freestanding polar orthorhombic (Pmn2_1) HfO₂ (110) slab with 5 cation layers, 2 O replaced with 2 NH per face per 47 Å² surface unit cell, indices based on a 3.4 × 5.1 × 3.8 Å unit cell; r²SCAN+rVV10 (remark: not checked against measurements); deviation of the cation interplanar spacing d_1,2 from its bulk value (planes indexed from the surface, averaged over the two film surfaces): -2.5 %; deviation of the cation interplanar spacing d_2,3 from its bulk value (planes indexed from the surface, averaged over the two film surfaces): 0.2 %
vacuum-separated ZrO₂ (111) slab containing 6 cation planes and constructed from the non-centrosymmetric orthorhombic structure (space group Pca2_1), c as the polar axis, negative surface decorated with H⁺ and positive surface with OH⁻, 2 of each per 1×2 cell of area 92 Å²; r²SCAN+rVV10 (remark: not checked against measurements); relative change in interlayer spacing from the bulk value for cation layers 1 and 2 (layer 1 at the positive face of the polarisation): -0.3 %; relative change in interlayer spacing from the bulk value for cation layers 2 and 3 (layer 1 at the positive face of the polarisation): -0.2 %; relative change in interlayer spacing from the bulk value for cation layers 3 and 4 (layer 1 at the positive face of the polarisation): -0.1 %; relative change in interlayer spacing from the bulk value for cation layers 4 and 5 (layer 1 at the positive face of the polarisation): 0.2 %; relative change in interlayer spacing from the bulk value for cation layers 5 and 6 (layer 1 at the positive face of the polarisation): -0.4 %
vacuum-separated Hf₀.₅Zr₀.₅O₂ (001) slab containing 8 cation planes and constructed from the non-centrosymmetric orthorhombic structure (space group Pca2_1), polar c axis, layer-by-layer Hf/Zr ordering, OH⁻ and H⁺ adsorbed on the positive and negative faces respectively, each at 1 per 26 Å²; r²SCAN+rVV10 (remark: not checked against measurements); relative change in interlayer spacing from the bulk value for cation layers 1 and 2 (layer 1 at the positive face of the polarisation): -3.9 %; relative change in interlayer spacing from the bulk value for cation layers 2 and 3 (layer 1 at the positive face of the polarisation): -0.6 %; relative change in interlayer spacing from the bulk value for cation layers 3 and 4 (layer 1 at the positive face of the polarisation): -0.5 %; relative change in interlayer spacing from the bulk value for cation layers 4 and 5 (layer 1 at the positive face of the polarisation): -0.2 %; relative change in interlayer spacing from the bulk value for cation layers 5 and 6 (layer 1 at the positive face of the polarisation): -0.2 %; relative change in interlayer spacing from the bulk value for cation layers 6 and 7 (layer 1 at the positive face of the polarisation): 0.5 %